Computed values

DD-r2SCAN gives Ca on Al's site next to interstitial H in α-Al2O3 [R-3c] (in its lowest form at each charge) (remark: the supercell may bias an open shell's anisotropy; not checked against measurements) a slope of the formation energy with tensile biaxial strain in the (001) plane (charge +2, Fermi level at the valence band top) of -250 meV/%, a slope of the formation energy with tensile strain under uniaxial stress along [100] (charge +2, Fermi level at the valence band top, minimum over orientations) of -135 meV/% and a slope of the formation energy with tensile strain under uniaxial stress along [100] (charge +2, Fermi level at the valence band top, maximum over orientations) of -20 meV/%.